DFT results

We ran r2SCAN+rVV10 on C₁₆H₁₄N₄OS in #2 and found that its formation energy per atom is 0.0 eV/atom.
We ran r2SCAN on Au₃AgY₂ in #99 and found that its 4d orbital population per Y atom (occupied states) is 2.2, its mean energy of the filled yttrium 4d states measured from the Fermi level is -2.84 eV, its 4d orbital population per Ag atom (occupied states) is 9.8, its mean energy of the filled silver 4d states measured from the Fermi level is -5.19 eV, its 5d orbital population per Au atom (occupied states) is 9.6 and its mean energy of the filled gold 5d states measured from the Fermi level is -4.86 eV.
We ran r2SCAN+U+rVV10 shifted to the HSE06 gap on Mn₂TlRbBr₈ in #147 and found that its calculated energy difference ΔE (absorption onset minus band gap) is 0.17 eV, its photon energy at which the direct absorption coefficient reaches 10 μm⁻¹ is 2.20 eV, its α at 589 nm (direct transitions only) is 8.0 per μm and its limiting efficiency of a 0.5-micrometre-thick solar cell based on the direct absorption spectrum is 23.9 %.
We ran r2SCAN+rVV10 shifted to the HSE06 gap on SnSrSe₂ in #166 and found that its n∞ is 2.91, its electronic dielectric constant is 8.47, its refractive index at 589 nm is 3.35, its zero-frequency electronic birefringence Δn(0) is 0.060, its optical birefringence at 589 nm is 0.131 and its photon energy at which the direct absorption coefficient reaches 1 μm⁻¹ is 2.03 eV.
We ran r2SCAN on Hf₂C in #164 and found that its shear modulus is 65.3 GPa, its tensile modulus is 171 GPa, its Poisson's ratio σ is 0.31, its theoretical density is 12.4 g/cm3, its bulk modulus (K) is 147 GPa and its universal anisotropy index A^U is 6.8.
When TiNiSr₂O₆ in #225 is calculated with r2SCAN+U, the energy offset between the first and second valence bands is 0.00 eV.
We ran r2SCAN + spin-orbit coupling on Sn₂MgCaSe₄ in #10 and found that its spin splitting ΔEVB is 0.00 meV, its VB spin-splitting coefficient α is 0.00 eV Å, its CB spin splitting is 0.00 meV and its coefficient α of the linear-in-k spin splitting in the conduction band is 0.00 eV Å.
When AlTi₂HfC in #123 is calculated with r2SCAN, the DOS at the Fermi level (SOC included) is 0.69 per eV per atom and the cohesive energy with SOC is 5.93 eV/atom.
When Cu₂Ca₃Ge₃ in #63 is calculated with r2SCAN, the average volume per atom is 20 A^3/atom.
We ran r2SCAN on TiLi₄O₄ in #63 and found that its average Li Bader charge is 0.89 e, its average Ti Bader charge is 2.21 e and its average O Bader charge is -1.44 e.
We ran r2SCAN on AgPd₂Ca₆ in #71 and found that its shortest Pd–Pd distance is 2.78 Å, its shortest Ca–Pd distance is 2.88 Å, its shortest Pd–Ag distance is 3.06 Å and its shortest Ca–Ag distance is 3.27 Å.
We ran r2SCAN+U shifted to the HSE06 gap on Co₃Li₅O₈ in #12 and found that its refractive index at 589 nm at 37° to the c axis is 2.42, its RI at 589 nm (along b) is 2.75 and its n(589 nm) at 18° from the a axis is 3.09.